Computed values

According to r2SCAN-D4//ωB97X-D3(BJ), an intermediate of the gas-phase reaction Hf(N(CH3)2)4 + Si(NH2)4 → Hf(N(CH3)2)3(NH2) + Si(NH2)3(N(CH3)2) (singlet, with both the old and the new bonds; second reactant: a molecular model of an amino group; surface modeled: silicon nitride) (remark: not checked against measurements) has an enthalpy at 298 K relative to the separated reactants of -64.0 kJ/mol. At the RPBE level, diffusion of the Si vacancy along the coincidence interface of B20 CoSi(001) with N-terminated TiN(111) (matched at 6:15 surface cells, rotated by 0°, TiN strained by 1.5% and -2.4%) (remark: the same calculation in r2SCAN missed its lab check; an idealized interface; not relaxed in its magnetic state; the interface was relaxed in a higher electronic state) shows a migration barrier (along [100]) of 1.08 eV, a migration barrier (along [010]) of 1.53 eV, a migration barrier in the easiest direction minus the bulk's of 0.16 eV and a migration barrier in the easiest direction minus the bulk's, plus the segregation energy of -0.79 eV. At the rev-vdW-DF2//r2SCAN+rVV10 level, the reaction TaCl5 → TaCl4* + Cl* (dissociative adsorption) on Cu(111) clean surface (0.88 nm² cell) (remark: not checked against measurements) shows an adsorption energy before reaction (negative if bound) of -0.99 eV, a reaction energy (from the separated reactants to the product) of -1.12 eV and a reaction energy (from the separated reactants to the product, at the best site found) of -1.30 eV. According to transition-state theory on ωB97M-V//r2SCAN+rVV10, the reaction GeH4(g) → GeH3* + H* (dissociative adsorption; GeH3 goes to the N atom and H to the Ga atom) at two top atoms that face each other across a trough (bare Ga and bare N) on clean GaN (101̄0) facet (1.32 nm² cell) (remark: r2SCAN+rVV10 missed its lab check on barriers) has a log10 of the rate of crossing the barrier in s⁻¹ (from the gas at 1 Torr, per free site, 700 °C) of 2.7, a log10 of the rate of crossing the barrier in s⁻¹ (from the gas at 1 Torr, per free site, 900 °C) of 2.8, a log10 of the rate of crossing the barrier in s⁻¹ (from the gas at 1 Torr, per free site, 1100 °C) of 2.8, a log10 of the rate constant of crossing the barrier in s⁻¹ (from the adsorbed state, 700 °C) of 9.9, a log10 of the rate constant of crossing the barrier in s⁻¹ (from the adsorbed state, 900 °C) of 10.3 and a log10 of the rate constant of crossing the barrier in s⁻¹ (from the adsorbed state, 1100 °C) of 10.5.